{"formula": "orthorhombic GaAl₂Sb₃", "sg": "No. 44", "xc": "HSE06@PBE", "theoretical bandgap [eV]": 1.49}
{"formula": "Pb2ZrNbO6", "sg": "Fm-3m", "case": "+1.6% biaxial strain in the (001) plane", "xc": "PET-MAD-S 1.6 (machine-learned potential)", "volume per atom [Å³/atom]": 14.1}